Task: estimate the r2SCAN result for a single Ni impurity atom in glassy SiOₓ with x = 1.5 (Fermi level at mid-gap) (remark: not checked against measurements; the glass is a bond-switching model).
Answer: lowest-energy charge state 0.00 e

Task: estimate the HSE06 ΔSCF on r2SCAN geometries result for an O atom (neighbours Ga at 1.87 Å (which has 4 O), Ga at 1.94 Å (3 O), In at 2.21 Å (6 O); 3.27 Å from the defect) at an O vacancy (charge 0; the missing O was bonded to 2 In and 2 Ga; nearest metals Ga at 1.5 Å, Ga at 1.7 Å, In at 2.5 Å, In at 2.7 Å and In at 3.6 Å) in a-In-Ga-O (cation ratio In:Ga = 3:1) (remark: not checked against measurements; a learned potential made the glass).
Answer: O 1s core-level binding energy shift relative to the O average in the defect-free film 0.14 eV

Q: What does RPBE//r2SCAN+rVV10 give for the reaction O-SnI3* + H2O → O-SnI2(OH)* + HI (co-reactant's ligand exchange; following O-H* + SnI4 → O-SnI3* + HI; the grafted Sn is bonded to two O of the surface; one surface proton has also moved) on wurtzite ZnO(0001) with a bridging hydroxyl coverage of 5.6 OH/nm² (1.08 nm² cell) (remark: not checked against measurements; the polar slab has an unscreened field)?
A: The energy of adsorption before reaction, with negative values for bound states is -0.66 eV and the reaction energy ΔE, separated reactants → separated products, at the most favorable site found is 0.90 eV.

Task: estimate the optB86b-vdW on r2SCAN geometries result for Ir migration by the interstitial mechanism in Ti (P63/mmc) (remark: not checked against measurements).
Answer: formation energy of the highest transition state for Ir migration, referenced to bulk Ir 0.59 eV

Task: estimate the r2SCAN result for silicon dangling bond with two Si neighbors and one O neighbor, near the interface of a HfO2/SiO2 bilayer on Si(001) (0.5 Å into the Si from interface 4, the lower (001) face of Si against SiO2, total charge 0, reaction: Si• + H2 → Si-H + H) (remark: one path at one site in one model; the same calculation in HSE06 missed its lab check).
Answer: ΔE(∞), reactants and products each at infinite separation 1.02 eV

Task: estimate the rev-vdW-DF2 result for SiH3CH3 adsorbed on the mixed nickel/silicon-terminated (111) face of NiSi already covered with 2.6 PF3 species per square nanometer (1.16 nm² cell).
Answer: q_ads (Bader) 0.08 e, work function change upon adsorption, ΔΦ -0.52 eV and wavenumber of the stiffest harmonic adsorbate mode 3057 cm-1

Task: estimate the r2SCAN+rVV10 result for the reaction Si-Si + H2S → Si-SH + H-Si of one molecule with one Si-Si bond in hydrogenated a-Si containing 10 atomic percent hydrogen (represented by H12Si108) (at one 2.35 Å bond picked for a low transition state, with the attacked Si bonded to 4 Si, and the leaving Si to 4 Si at angles of 99°, 104° and 119° to the bond) (remark: a learned potential made the glass; some cells of the glass have a lower form).
Answer: ΔZPE of the pre-reaction complex (vs. free molecule + bare glass) 0.07 eV

Q: What does PBEsol on HSE06 geometries give for the H_{i}–Zr_{Al} center in α-Al2O3 (charge -2, spin 1, about C3 symmetry, nucleus: H with 1 Al at 1.61 Å and 1 Zr at 1.78 Å, part of the defect, 1.78 Å from the atom with the most spin) (remark: not a gapped ground state in this method)?
A: The A_iso(¹H) is -14.5 MHz, the axial component b of the ¹H hyperfine tensor (with A∥ = a + 2b) is 4.65 MHz and the net spin within the atom's Voronoi cell is 0.116 electrons.

Task: estimate the LAK + Landauer transport result for W at the Σ13 (431)[-111] symmetric tilt grain boundary in fcc Cu (substituting for Cu, 3.07 solute atoms per nm²) (remark: the same calculation in r2SCAN missed its lab check on pure metals' clean boundaries; may not be converged).
Answer: added area-specific resistance vs. the undoped boundary 0.828 fΩ m², specific resistance 0.975 fΩ m², 1 − T̄ (T̄ = mean electron transmission probability) 52.9 % and Landauer–Büttiker conductance per unit area 0.5430 ×10¹⁵ S/m²

Q: What does HSE06 give for an O vacancy near the interface of HfO2 on Ga-terminated GaAs(001) (3.5 Å into the amorphous HfO2 from interface 2, the lower cation-terminated (001) face of GaAs against HfO2, at a site bonded to 2 Hf) (remark: one site in one model)?
A: The net spin moment of the cell at charge 0 is 0.00 μB and the shortest Hf–Hf internuclear distance across the vacancy with defect charge q = 0 is 3.34 Å.

Q: What does LDA give for a perovskite cell of 8 BaTiO3 units with co-substitution of 2 Ba by Na and 2 Ti by Ta (one quasi-random cell, stress-free, space group Cm, pseudocubic axes a ≤ b ≤ c) (remark: not checked against measurements)?
A: The a-axis lattice constant is 3.935 Å, the lattice parameter b is 3.935 Å, the lattice parameter c is 3.972 Å, the V per formula unit is 61.49 Å3, the mean metal–anion–metal bridging angle between octahedra is 174.1 deg and the maximum deviation of the cell angles from 90° is 0.2 deg.

Task: estimate the r2SCAN on a learned potential's geometries result for an added argon atom in amorphous W2N (mean over cells) (remark: a learned potential made the glass; too high, as those sites weren't relaxed in DFT).
Answer: median excess energy of the other sites over the most stable one 5.64 eV